Calculated properties

When a C atom (bonded to O, and to Hf of the surface) of intact adsorbed CO on clean m-HfO2(-111) (at a coverage of 0.76/nm²) is calculated with PBEsol ΔSCF on r2SCAN+rVV10 geometries (remark: its lab check passed, but had no case like this; less sure, as electrons probably drifted into a level that the hole pulls down), the C 1s binding energy (referenced to the vacuum level of the adsorbate-free surface, calibrated to one measured line) is 293.74 eV. We ran r2SCAN ΔSCF on r2SCAN+rVV10 geometries on a C atom (in a molecule with no bond to the surface; bonded to 3 H and Si) of intact adsorbed SiMe(OMe)3 on α-cristobalite SiO2(101) with 4.9 single silanols per nm² (coverage 0.61 per nm²) (remark: its lab check passed, but had no case like this) and found that its C 1s binding energy (referenced to the vacuum level of the adsorbate-free surface, calibrated to one measured line) is 290.88 eV.